First-principles data

## S impurity at the (20-21) symmetric tilt boundary with [1-210] tilt axis in hexagonal close-packed Ru, areal solute density 1/0.72 nm⁻²
r²SCAN results
remark: only its sign was checked against measurements; the host has moments that may be an artifact
Rice-Wang change in the work of separation per solute atom (negative if embrittling) (solute left where the cleavage finds it): -2.54 eV
change in the work of separation per area (solute left where the cleavage finds it): -0.57 J/m²

## molybdenum substituting for copper at the (211) twin boundary in θ-CuAl2, areal solute density 1/0.74 nm⁻²
GGA-PBEsol results
remark: not checked against measurements; may depend strongly on the coverage
Rice-Wang change in the work of separation per solute atom (negative if embrittling) (solute at its most stable site on either fracture surface): 0.12 eV

## Al at the coincidence interface of Ru(0001) with Si-terminated 3C-SiC(111), one solute atom per 0.76 nm², matched at 4:3 surface cells, rotated by 30°, SiC strained by 1.4% and 1.4%
r²SCAN results
remark: this method missed its lab check; an idealized interface, with no sites tried inside the SiC; a lower, rearranged form on a fracture surface isn't counted; includes a transfer of charge that parted faces wouldn't have
Rice-Wang change in the work of separation per solute atom (negative if embrittling) (solute on the SiC fracture surface): 0.03 eV
change in the work of separation per area (solute on the SiC fracture surface): 0.01 J/m²

## Ti in place of an interfacial Al atom in the Al3Sc(111)/Ru(0001) coincidence cell, one solute atom per 0.87 nm², with Ru strained 2.7% and 2.7% to fit a 3:13 surface-cell match at 16.1° rotation
r²SCAN results
remark: this method missed its lab check; an idealized interface, with no sites tried inside the Ru; the conductor would break within itself first
Rice-Wang change in the work of separation per solute atom (negative if embrittling) (solute on the Al3Sc fracture surface): 0.45 eV
change in the work of separation per area (solute on the Al3Sc fracture surface): 0.08 J/m²